Formula  Symmetry  Case  Method  Remark  Result
InBi2Te4  R-3m  sheet, 1 layer  DFT-LDA  doubtful: it includes the strain energy of another functional's geometry  ΔEf -0.2 eV atom⁻¹
U2SiGeO8  I-4  -  LDA (VWN)  -  largest atomic spin magnetic moment 1.726 μB
Hg3CdSeTe3  Amm2  In at the Hg position (next to 1 Se and 3 Te), on 1 of 12 sublattice sites  r²SCAN  -  a 4.586 Å; unit-cell parameter b 9.203 Å; lattice constant c 12.96 Å; doped-site bond distance d_avg, averaged over the 4 nearest neighbours 2.798 Å; atomic volume change ΔΩ/Ω0 0.957 %
Ti3Se4  C2/m  (010) surface, 8.7 Å film  r²SCAN  -  E_vac − EF 4.5 eV
Cr2MnSe4  P-1  neutral Cr antisite on the Mn site, 28-site supercell  GGA-PBEsol  -  mean outward NN displacement Δr around the defect -0.027 Å; maximum host-atom displacement 0.041 Å
Co2La  P6/mmm  (11-20) face, 3.9-Å-thick slab  AM05  -  net magnetization 0.7 Bohr magnetons per atom
Pb4S3Se  P-1  neutral S vacancy (site 2 of 2), 32-atom cell  HSE  -  calculated largest energy gap near the Fermi level 0.665 eV; calculated energy gap between occupied and unoccupied states 0.665 eV
CuHf6Te2  P-62m  (10-10) face, 6.5-Å-thick slab  HSE  doubtful: it includes the strain energy of another functional's geometry  surface energy 1.4 J m⁻²